Calculated properties

At the DD-PBE0 on HSE06 geometries level, N on O's site next to interstitial Cu in alpha-Al2O3 (R-3c) (charge +1, spin 1/2, about C1 symmetry, nucleus: Al with 5 O at 1.87 to 1.98 Å and 1 N at 1.99 Å, 3.6 Å from the atom with the most spin) (remark: the isotropic part lacks core polarization) shows an isotropic ²⁷Al HFCC of 15.5 MHz and an axial part b of the aluminum-27 hyperfine interaction (A∥ = A_iso + 2b) of 1.84 MHz.
According to optB88-vdW//rev-vdW-DF2, the reaction Ir(EtCp)(cod)* + O* → Ir(cyclo[C(CHCH3)CHCHCHCH])(cod)* + OH* on Ir(211) (cod: 1,5-cyclooctadiene) (remark: the same calculation in rev-vdW-DF2 missed its lab check; an adsorbate's ring lies on the surface, and has nearly left its metal; a lower path, on which other bonds change too, may exist; the barrier may be far too high, as the path may not begin at the reactant's lowest pose) has a reaction barrier referenced to the separately adsorbed reactants of 1.69 eV.
At the DFT (PBEsol) level, the band of the N-H stretch of hydrogen-bonded NH2 bonded to Hf and Si (one mode per cell) at the reacting site after the step N-H* + HfCl4 → N-HfCl3* + HCl on β-Si3N4(10-10) with surface densities of 4.5 nm⁻² for NH2 and 4.5 nm⁻² for NH (1.3 nm² cell) (remark: the product may have lower forms) shows an average length of the bonds undergoing the stretching vibration of 1.062 angstrom.
According to r2SCAN + spin-orbit coupling, OsHfGe (P-62m, no. 189) (remark: not checked against measurements; the lattice has imaginary phonons at 295 K in one or more functionals) has a combined area of the spin-up and spin-down Fermi surfaces of 18.9 Å⁻², a mean Fermi velocity vF of 5.33 ×10⁵ m/s and an electronic density of states at the Fermi energy, N(EF) of 0.432 states/(eV atom).
According to LAK on r2SCAN geometries, an In atom (bonded to 6 O; 3.58 Å from the defect) at an O vacancy with one H 2.1 Å away (charge -1; as H on metal; the missing O was bonded to 1 Ga and 2 Zn; the metals nearest to the vacant site are Zn at 1.4 Å, Ga at 1.6 Å, Zn at 2.8 Å, Zn at 3.4 Å and Zn at 3.6 Å) in non-crystalline InGaZnO4 (remark: such values missed their lab check, which had only other elements; a learned potential made the glass; metals trap two of the electrons, and in HSE06 such forms are almost never as stable as charge +1) has a ¹¹⁵In C_Q of 186 MHz.
At the RPBE on r2SCAN geometries level, a recoil event initiated on the gallium sublattice of GaN (P63mc, no. 186) (wurtzite structure, bonded to 4 N, 192-atom cell at 0 K, kicked along [0.78 0.11 -0.89 -1], 52° from pointing at a bonded neighbour, on a line that passes 1.1 Å from the Ga atom 4.4 Å ahead, one trajectory after a recoil of 29.7 eV) (remark: not checked against measurements) shows a maximum potential energy along the trajectory relative to the perfect crystal of 22.16 eV.
At the r2SCAN-D4//ωB97X-D3(BJ) level, the gas-phase adduct of Zr(OH)F3 with H2O preceding protonolysis to Zr(OH)2F2 and HF (singlet) (remark: not checked against measurements) shows an enthalpy relative to the separated reactants at 298 K of -64.6 kJ mol⁻¹.
At the HISS level, a Bi_{Y} center in cubic Y2O3 (on the Y site with 6 O neighbours at a mean 2.28 Å, net spin 0 μB at charge +2 and 1 μB at charge +1) (remark: one charge is never the lowest (negative U); such values missed their lab check) shows a vertical emission energy for radiative electron capture at charge state +2 of 2.29 eV and an optical ionization energy (vertical) for electron detrapping from charge +1 of 5.29 eV.